First-principles data

* amorphous InGaZnO_x (In/Ga/Zn molar ratio 3/1/1), Zn atom (bonded to 4 O at 1.95 to 2.04 Å), defect-free quenched configuration #4: DFT (r2SCAN) (remark: such values missed their lab check; a learned potential made the glass) ⁶⁷Zn quadrupolar coupling constant C_Q -14.3 MHz, η (EFG) 0.27
* α-gallium mononitride, pair made of a vacancy on the Ga sublattice and a vacancy on the N sublattice, charge +3, spin 3/2, about Cs symmetry, nucleus: Ga with 4 N at 1.93 to 1.94 Å, 1.94 Å from the atom with the most spin, mean of 2 alike, the lower in isotropic coupling's size of 2 such: PBEsol on HSE06 geometries (remark: a state with opposed spins is lower; the ground state is unsure) atomic spin population (Voronoi partitioning) 0.002 electrons